- O3-NaCoO2 (R-3m), (10-14) surface: HSE06, as a correction to r2SCAN+rVV10 HSE06 ionization potential 5.42 eV, electron affinity (EA) from the HSE06 hybrid functional 1.31 eV
- Ba2CdAs2 (100) (Cmc2_1, No. 36): HSE06, as a correction to r2SCAN+rVV10 HSE06 ionization potential 3.66 eV, electron affinity (EA) from the HSE06 hybrid functional 2.48 eV
- LiTaO2 (11-20) (P6_3/mmc, No. 194): HSE06, as a correction to r2SCAN HSE06 ionization potential 3.71 eV, electron affinity (EA) from the HSE06 hybrid functional 0.99 eV
- olivine-type Cd2GeO4 (Pnma), (100) surface: HSE06, as a correction to r2SCAN HSE06 ionization potential 6.88 eV, electron affinity (EA) from the HSE06 hybrid functional 4.07 eV
- ordered Ga0.5Al0.5Sb (110) (I-42d, No. 122): HSE06, as a correction to r2SCAN+rVV10 HSE06 ionization potential 4.99 eV, electron affinity (EA) from the HSE06 hybrid functional 3.57 eV
- Cs2Zn3SnP4 (120) (Ibam, No. 72), against: CdTe: HSE06, as a correction to r2SCAN+rVV10 HSE06 ionization potential 4.23 eV, electron affinity (EA) from the HSE06 hybrid functional 3.28 eV
- CuAlTeSe (Cc), (010) surface: HSE06, as a correction to r2SCAN+rVV10 HSE06 ionization potential 5.74 eV, electron affinity (EA) from the HSE06 hybrid functional 3.53 eV
- Cu2CdGeTe2Se2 (C2), (100) surface: HSE06, as a correction to r2SCAN+rVV10 HSE06 ionization potential 5.03 eV, depth of the HSE06 conduction band edge below the vacuum level at the most stable surface 4.24 eV
- BaCdPF (102) (P4/nmm, No. 129): HSE06, as a correction to r2SCAN+rVV10 HSE06 ionization potential 3.86 eV, depth of the HSE06 conduction band edge below the vacuum level at the most stable surface 2.01 eV
- TbCrTeO6 (10-12) (P-31c, No. 163): HSE06, as a correction to r2SCAN+rVV10 (remark: about 0.9 eV less on a face of like energy; 4f levels left out) HSE06 ionization potential 7.60 eV, depth of the HSE06 conduction band edge below the vacuum level at the most stable surface 3.14 eV
- Na2Sn(SeO4)2 (0001) (R-3m, No. 166), atoms: as cut: HSE06, as a correction to r2SCAN HSE06 ionization potential 4.52 eV, electron affinity (EA) from the HSE06 hybrid functional 0.54 eV
- ordered Cd0.5Zn0.5S (100) (P-4m2, No. 115): HSE06, as a correction to r2SCAN+rVV10 HSE06 ionization potential 6.61 eV, electron affinity (EA) from the HSE06 hybrid functional 4.02 eV
- cubic BaTiO3 (211) (Pm-3m, No. 221): HSE06, as a correction to r2SCAN+rVV10 (remark: the crystal distorts in a learned potential) HSE06 ionization potential 6.84 eV, electron affinity (EA) from the HSE06 hybrid functional 3.59 eV [experiment: BaTiO3 (P4mm): electron affinity 3.82 eV]
- delafossite CuAlO2 (01-12) (R-3m, No. 166): HSE06, as a correction to r2SCAN+rVV10 HSE06 ionization potential 5.75 eV, depth of the HSE06 conduction band edge below the vacuum level at the most stable surface 2.23 eV
- BeTe (110) (F-43m, No. 216), atoms: as cut, against: water: HSE06, as a correction to r2SCAN+rVV10 HSE06 ionization potential 5.15 eV, electron affinity (EA) from the HSE06 hybrid functional 2.62 eV
- CaMn2F6 (10-11) (P-31m, No. 162): HSE06, as a correction to r2SCAN+rVV10 HSE06 ionization potential 6.87 eV, depth of the HSE06 conduction band edge below the vacuum level at the most stable surface 2.04 eV
- TlInS2-III (0001): HSE06, as a correction to r2SCAN+rVV10 HSE06 ionization potential 4.19 eV, depth of the HSE06 conduction band edge below the vacuum level at the most stable surface 3.43 eV
- AgPd2F5 (110) (C2/m, No. 12): HSE06, as a correction to r2SCAN+rVV10 (remark: a learned potential puts a cut that couldn't be used 0.30 J/m² lower; the crystal distorts in a learned potential) HSE06 ionization potential 7.38 eV, depth of the HSE06 conduction band edge below the vacuum level at the most stable surface 4.96 eV
- Zn3BeSe4 (110) (I-42m, No. 121), against: TiO2: HSE06, as a correction to r2SCAN+rVV10 HSE06 ionization potential 6.31 eV, electron affinity (EA) from the HSE06 hybrid functional 3.18 eV
- HoAgSeS (11-20) (P3m1, No. 156): HSE06, as a correction to r2SCAN+rVV10 (remark: 4f levels left out) HSE06 ionization potential 5.61 eV, electron affinity (EA) from the HSE06 hybrid functional 2.82 eV
- pyrochlore Hg2Ni2OF6 (110): HSE06, as a correction to r2SCAN+rVV10 (remark: from the mean of two faces 0.3 eV apart; about 0.7 eV more on a face of like energy) HSE06 ionization potential 7.23 eV, depth of the HSE06 conduction band edge below the vacuum level at the most stable surface 5.09 eV
- AgBiW2O8 (110) (C2/m, No. 12): HSE06, with the vacuum from r2SCAN+rVV10 HSE06 ionization potential 7.31 eV, depth of the HSE06 conduction band edge below the vacuum level at the most stable surface 3.45 eV
- Ba2NiWO6 (Fm-3m), (111) surface: HSE06, as a correction to r2SCAN+U+rVV10 (remark: about 1.5 eV more on a face of like energy) HSE06 ionization potential 5.49 eV, depth of the HSE06 conduction band edge below the vacuum level at the most stable surface 0.96 eV
- Cu3VTe3Se (R3m), (11-20) surface, against: InP: HSE06, as a correction to r2SCAN+rVV10 HSE06 ionization potential 4.58 eV, electron affinity (EA) from the HSE06 hybrid functional 3.52 eV
- Ca3Al3N5 (001) (P-1, No. 2): HSE06, as a correction to r2SCAN HSE06 ionization potential 5.61 eV, electron affinity (EA) from the HSE06 hybrid functional 1.79 eV
- SrBe3O4 (P-62c), (0001) surface: HSE06, as a correction to r2SCAN+rVV10 (remark: from the mean of two faces 1.7 eV apart) HSE06 ionization potential 6.07 eV, depth of the HSE06 conduction band edge below the vacuum level at the most stable surface 0.32 eV
- Li2CaGeO4 (110) (I-42m, No. 121): HSE06, as a correction to r2SCAN+rVV10 HSE06 ionization potential 5.91 eV, electron affinity (EA) from the HSE06 hybrid functional -0.26 eV
- MgGeI2Br2 (0001) (R-3m, No. 166): HSE06, as a correction to r2SCAN+rVV10 HSE06 ionization potential 6.84 eV, depth of the HSE06 conduction band edge below the vacuum level at the most stable surface 4.01 eV
- Bi2MoO6 (111) (Cmce, No. 64): HSE06, as a correction to r2SCAN+rVV10 (remark: a learned potential puts a cut that couldn't be used 0.08 J/m² lower; the crystal distorts in a learned potential) HSE06 ionization potential 6.81 eV, depth of the HSE06 conduction band edge below the vacuum level at the most stable surface 5.90 eV
- CaHgO2 (01-12) (R-3m, No. 166): HSE06, as a correction to r2SCAN+rVV10 HSE06 ionization potential 6.32 eV, depth of the HSE06 conduction band edge below the vacuum level at the most stable surface 2.50 eV
- MgTiN2 (10-14) (R-3m, No. 166): HSE06, as a correction to r2SCAN+rVV10 HSE06 ionization potential 4.55 eV, electron affinity (EA) from the HSE06 hybrid functional 3.27 eV
- BaSr2Y2Cu2PtO10 (11-1) (Cm, No. 8): HSE06, as a correction to r2SCAN+rVV10 HSE06 ionization potential 5.14 eV, electron affinity (EA) from the HSE06 hybrid functional 1.62 eV